Simulation summary

Within r2SCAN+rVV10 shifted to the HSE06 gap, Cl8HgReTl2 in P-1 is found to have a real part of the refractive index at 589 nm with the electric field 29° off the a axis of 2.01, a refractive index at 12° from [001] at a wavelength of 589 nm of 2.04 and an index of refraction at 589 nm for light polarized almost perpendicular to the ac-plane of 2.12.

Within r2SCAN shifted to the HSE06 gap, AsO5Sb in C2/c is found to have a real part of the refractive index for E ∥ a at 589 nm of 1.81, a real part of the refractive index for E ∥ b at 589 nm of 1.82 and a refractive index at 589 nm normal to the ab plane of 1.85.

Ca2P4Ru in P2_1/c was studied in r2SCAN shifted to the HSE06 gap, where its real part of the refractive index at 589 nm with the electric field 9° off the a axis equals 3.64, its real part of the refractive index for E ∥ b at 589 nm equals 3.58 and its refractive index at 589 nm for light polarized nearly perpendicular to the ab plane equals 3.97.

Within r2SCAN shifted to the HSE06 gap, B6Ba2O12Pb in R-3c is found to have an ordinary refractive index at 589 nm of 1.76 and a refractive index along the c axis at 589 nm of 1.68.

Within r2SCAN+rVV10 shifted to the HSE06 gap, C14H16N6NiO4S2 in P-1 is found to have a refractive index at 589 nm in a direction 20° from the b axis of 1.70, a refractive index at 35° from [001] at a wavelength of 589 nm of 1.82 and a real part of the refractive index at 589 nm with the electric field 18° off the a axis of 1.93.

Within r2SCAN+rVV10 shifted to the HSE06 gap, C18H6F18N2 in P-1 is found to have a refractive index at 589 nm in a direction 49° from the b axis of 1.47, a refractive index at 589 nm in a direction 43° from the b axis of 1.70 and a real part of the refractive index at 589 nm with the electric field 44° off the a axis of 1.83.

C17H12N2O4 in P-1 was studied in r2SCAN+rVV10 shifted to the HSE06 gap, where its refractive index at 589 nm in a direction 32° from the b axis equals 1.56, its real part of the refractive index at 589 nm with the electric field 50° off the a axis equals 1.98 and its refractive index at 40° from [001] at a wavelength of 589 nm equals 2.14.

Within r2SCAN shifted to the HSE06 gap, Na3LiHf2O6 in C2/m is found to have a refractive index at 589 nm normal to the ab plane of 1.79, a real part of the refractive index for E ∥ b at 589 nm of 1.86 and a real part of the refractive index for E ∥ a at 589 nm of 1.86.

Within r2SCAN+rVV10 shifted to the HSE06 gap, BrCl6KTc in C2 is found to have a real part of the refractive index for E ∥ b at 589 nm of 1.84, a refractive index along the c axis at 589 nm of 1.89 and an index of refraction for 589 nm light polarized perpendicular to the bc-plane of 2.39.

Rb2SmAcTe4 in P2/m was studied in r2SCAN+rVV10 shifted to the HSE06 gap, where its refractive index at 589 nm normal to the ab plane equals 2.50, its real part of the refractive index for E ∥ b at 589 nm equals 2.74 and its real part of the refractive index for E ∥ a at 589 nm equals 2.74.

Within r2SCAN+rVV10 shifted to the HSE06 gap, C6H6I2N2O in P-1 is found to have a refractive index at 589 nm in a direction 40° from the b axis of 1.69, a real part of the refractive index at 589 nm with the electric field 46° off the a axis of 1.97 and a refractive index at 37° from [001] at a wavelength of 589 nm of 2.81.

SrAcAsSe in R3m was studied in r2SCAN+rVV10 shifted to the HSE06 gap, where its ordinary refractive index at 589 nm equals 3.19 and its refractive index along the c axis at 589 nm equals 3.21.

InLi3O8P2 in C2/m was studied in r2SCAN shifted to the HSE06 gap, where its refractive index at 27° from [001] at a wavelength of 589 nm equals 1.67, its real part of the refractive index for E ∥ b at 589 nm equals 1.68 and its real part of the refractive index at 589 nm with the electric field 26° off the a axis equals 1.70.

As4BrO6Tl in P6/mmm was studied in r2SCAN+rVV10 shifted to the HSE06 gap, where its ordinary refractive index at 589 nm equals 2.13 and its refractive index along the c axis at 589 nm equals 1.99.

C10H10BCl3CuF4N2S2 in P-1 was studied in r2SCAN+rVV10 shifted to the HSE06 gap, where its refractive index at 589 nm for light polarized nearly perpendicular to the ab plane equals 1.70, its real part of the refractive index at 589 nm with the electric field 13° off the a axis equals 1.84 and its refractive index at 589 nm in a direction 22° from the b axis equals 1.92.

La2LiO4Rb in Cmcm was studied in r2SCAN shifted to the HSE06 gap, where its real part of the refractive index for E ∥ a at 589 nm equals 1.91, its real part of the refractive index for E ∥ b at 589 nm equals 1.89 and its refractive index along the c axis at 589 nm equals 1.91.

Within r2SCAN shifted to the HSE06 gap, orthorhombic MgN2Si is found to have a real part of the refractive index for E ∥ a at 589 nm of 2.00, a real part of the refractive index for E ∥ b at 589 nm of 1.99 and a refractive index along the c axis at 589 nm of 2.01.

Within r2SCAN+rVV10 shifted to the HSE06 gap, C8H32Mg2N2O24 in P-1 is found to have a refractive index at 22° from [001] at a wavelength of 589 nm of 1.51, a refractive index at 589 nm in a direction 39° from the b axis of 1.61 and a refractive index at 589 nm in a direction 51° from the b axis of 1.63.

Cu3Mn2O8 in P-1 was studied in r2SCAN+U shifted to the HSE06 gap, where its refractive index at 589 nm in a direction 53° from the b axis equals 2.59, its refractive index at 35° from [001] at a wavelength of 589 nm equals 2.75 and its real part of the refractive index at 589 nm with the electric field 35° off the a axis equals 3.15.

Within r2SCAN+U shifted to the HSE06 gap, CeCl6Li2Na in R3 is found to have an ordinary refractive index at 589 nm of 1.65 and a refractive index along the c axis at 589 nm of 1.64.

Li5N4Re in Pmmn was studied in r2SCAN shifted to the HSE06 gap, where its real part of the refractive index for E ∥ a at 589 nm equals 2.29, its real part of the refractive index for E ∥ b at 589 nm equals 2.34 and its refractive index along the c axis at 589 nm equals 2.22.

Within r2SCAN+rVV10 shifted to the HSE06 gap, C10H16Cl5Cu3N4Se2 in C2/c is found to have a real part of the refractive index at 589 nm with the electric field 36° off the a axis of 1.14, a real part of the refractive index for E ∥ b at 589 nm of 1.94 and a refractive index at 17° from [001] at a wavelength of 589 nm of 2.03.

Within r2SCAN+rVV10 shifted to the HSE06 gap, Cl5FRb2Si in I4mm is found to have an ordinary refractive index at 589 nm of 1.69 and a refractive index along the c axis at 589 nm of 1.66.

Within r2SCAN shifted to the HSE06 gap + spin-orbit coupling, Ag2PbCdCl6 in R-3 is found to have an ordinary refractive index at 589 nm of 2.02 and a refractive index along the c axis at 589 nm of 2.05.

LiS3SrY in C2/m was studied in r2SCAN shifted to the HSE06 gap, where its refractive index along the c axis at 589 nm equals 2.30, its index of refraction for 589 nm light polarized perpendicular to the bc-plane equals 2.35 and its real part of the refractive index for E ∥ b at 589 nm equals 2.36.

Within r2SCAN+rVV10 shifted to the HSE06 gap, Br7Ga3Hf in Cm is found to have an index of refraction at 589 nm approximately perpendicular to the bc-plane of 2.28, a real part of the refractive index for E ∥ b at 589 nm of 2.35 and a refractive index at 4° from [001] at a wavelength of 589 nm of 2.40.

C8H16CuIN4S2 in C2/c was studied in r2SCAN+rVV10 shifted to the HSE06 gap, where its real part of the refractive index at 589 nm with the electric field 10° off the a axis equals 1.68, its real part of the refractive index for E ∥ b at 589 nm equals 1.87 and its refractive index at 29° from [001] at a wavelength of 589 nm equals 1.96.

BaBr8Ca2Cd in P2/m was studied in r2SCAN+rVV10 shifted to the HSE06 gap, where its refractive index at 30° from [001] at a wavelength of 589 nm equals 1.84, its real part of the refractive index at 589 nm with the electric field 31° off the a axis equals 1.85 and its real part of the refractive index for E ∥ b at 589 nm equals 1.87.

Within r2SCAN+U shifted to the HSE06 gap, Bi3Mn2O14Sb3 in R-3m is found to have an ordinary refractive index at 589 nm of 2.28 and a refractive index along the c axis at 589 nm of 2.26.

Within r2SCAN+rVV10 shifted to the HSE06 gap, Cl4SrZn in I4_1/a is found to have an ordinary refractive index at 589 nm of 1.79 and a refractive index along the c axis at 589 nm of 1.77.

Within r2SCAN shifted to the HSE06 gap + spin-orbit coupling, Br4I2U in P-1 is found to have a refractive index at 589 nm in a direction 28° from the b axis of 2.67, a refractive index at 589 nm in a direction 64° from the b axis of 2.75 and a refractive index at 24° from [001] at a wavelength of 589 nm of 2.81.

Within r2SCAN shifted to the HSE06 gap, CaO4SiSr in P2_1/m is found to have a real part of the refractive index for E ∥ b at 589 nm of 1.69, a real part of the refractive index at 589 nm with the electric field 39° off the a axis of 1.71 and a refractive index at 21° from [001] at a wavelength of 589 nm of 1.73.